A Mo atom (bonded to 1 O at 2.07 Å and 8 Mo at 2.58 to 3.23 Å; 2.5 Å from the defect's centre; in the electrode's outer plane) at an O vacancy (1.2 Å outside the electrode's outer plane) in a stack of Mo(110)/a-Al2O3/Mo(110) (+6.2 O/nm²) was studied in r2SCAN ΔSCF (remark: atoms' shifts narrowly missed their lab check; one small model of the interface; the stack has a lower, rebuilt form), where its Fermi-level-referenced Mo 3d5/2 binding energy (calibrated with one measured line) equals 228.02 eV and its Mo 3d binding energy shift with respect to the average peak position within the electrode without the defect equals -0.05 eV.

A surface Mo atom (bonded to O and 10 Mo, and to C of the adsorbate; 1.1 Å below the adsorbate-free surface's top heavy atom) beside intact adsorbed CF2 on Mo(110), with half a layer of O in threefold hollows (2×1) (coverage 0.89 per nm²) was studied in RPBE ΔSCF on r2SCAN+rVV10 geometries (remark: its lab check passed, but had no case like this), where its Mo 3d5/2 BE (vs. E_F, one-point calibration to experiment) equals 227.94 eV and its Mo 3d5/2 binding energy shift relative to the substrate peak equals 0.05 eV.

A Mo atom (in a molecule with no bond to the surface; bonded to 4 N) of intact adsorbed Mo(NtBu)2(NMe2)2 on SiO2(101) (α-cristobalite, OSiMe3: 2.4 nm⁻², OH: 2.4 nm⁻²) (surface coverage 0.61 nm⁻²) was studied in PBEsol ΔSCF on r2SCAN+rVV10 geometries (remark: its lab check passed, but had no case like this; one of several forms of this termination; its calibration, in a metal, may not carry over; less sure for a transition metal in a compound), where its Mo 3d5/2 BE (vs. E_vac of the adsorbate-free surface, one-point calibration to experiment) equals 234.18 eV.

Within r2SCAN ΔSCF on r2SCAN+rVV10 geometries, a Mo atom (bonded to 2 O and 2 Cl, and to Cu of the surface) of intact adsorbed MoO2Cl2 on pristine Cu(100) (surface coverage 0.99 nm⁻²) (remark: its lab check passed, but had no case like this; its calibration, in a metal, may not carry over; at best metastable, as a reacted form is lower; less sure for a transition metal in a compound) is found to have a Mo 3d5/2 BE (vs. E_F, one-point calibration to experiment) of 229.68 eV.

A Mo atom (bonded to O and 4 Cl, and to N and Ta of the surface) of intact adsorbed MoOCl4 on structurally distorted (100)-oriented cubic TaN with a bare surface (surface coverage 0.65 nm⁻²) was studied in PBEsol ΔSCF on r2SCAN+rVV10 geometries (remark: its lab check passed, but had no case like this; the thin slab distorts; the surface is metastable, as it has a lower form; partly dissociated, with a bond stretched by over 18%; the slab is probably too thin, so it may be 0.4 eV off; its calibration, in a metal, may not carry over; at best metastable, as a reacted form is lower; less sure for a transition metal in a compound), where its Mo 3d5/2 BE (vs. E_F, one-point calibration to experiment) equals 228.38 eV.

A Mo atom (in F4HMoO; bonded to 4 F and O, and to 2 O of the surface) of the adsorbed product of the step O-MoF5* + H2O → O-MoF4(OH)* + HF (earlier: MoF6 binds at O-H and loses F as HF) on amorphous InGaZnO4 with 6.9 OH groups/nm² (surface coverage 0.86 nm⁻²) was studied in HSE06 ΔSCF on r2SCAN+rVV10 geometries (remark: its lab check passed, but had no case like this; one small patch, and a learned potential made the glass; the surface is metastable, as it has a lower form; its calibration, in a metal, may not carry over; the product may have lower forms; less sure, as electrons probably drifted into a level that the hole pulls down; functionals disagree widely; less sure for a transition metal in a compound), where its Mo 3d5/2 BE (vs. E_vac of the adsorbate-free surface, one-point calibration to experiment) equals 240.01 eV.

Within HSE06 ΔSCF on r2SCAN+rVV10 geometries, a Mo atom (in F6Mo; bonded to 6 F, and to Ge of the surface) of reacted MoF6 (split into F5Mo (on Ge) and F (on Si)) on (OH + H)/Si0.5Ge0.5(100) (Si–OH and Ge–H on each dimer, alternate sides of the row) (surface coverage 0.82 nm⁻²) (remark: its lab check passed, but had no case like this; one random arrangement of the alloy; its calibration, in a metal, may not carry over; other products may be lower; less sure, as electrons probably drifted into a level that the hole pulls down; functionals disagree widely; less sure for a transition metal in a compound) is found to have a Mo 3d5/2 BE (vs. E_vac of the adsorbate-free surface, one-point calibration to experiment) of 236.95 eV.

Within r2SCAN ΔSCF on r2SCAN+rVV10 geometries, a Mo atom (in Cl2MoO2; bonded to 2 O and 2 Cl, and to 2 F of the surface) of reacted MoO2Cl2 (turned into Cl2FMoO2 (with F from the slab, on F and Ga)) on GaN(10-10), with one F on each top Ga and one H on each top N (coverage 1.01 per nm²) (remark: its lab check passed, but had no case like this; its calibration, in a metal, may not carry over; other products may be lower; less sure, as electrons probably drifted into a level that the hole pulls down; functionals disagree widely; less sure for a transition metal in a compound) is found to have a Mo 3d5/2 BE (vs. E_vac of the adsorbate-free surface, one-point calibration to experiment) of 239.01 eV.

Within HSE06 ΔSCF on r2SCAN+rVV10 geometries, a Mo atom (in ClMoO2; bonded to 2 O and Cl, and to O of the surface) of reacted MoO2Cl2 (split into ClMoO2 (on O and Ti) and Cl (on Ti)) on bare rutile-phase TiO2 (110) substrate (surface coverage 0.87 nm⁻²) (remark: its lab check passed, but had no case like this; its calibration, in a metal, may not carry over; other products may be lower; less sure, as electrons probably drifted into a level that the hole pulls down; functionals disagree widely; less sure for a transition metal in a compound) is found to have a Mo 3d5/2 BE (vs. E_vac of the adsorbate-free surface, one-point calibration to experiment) of 239.29 eV.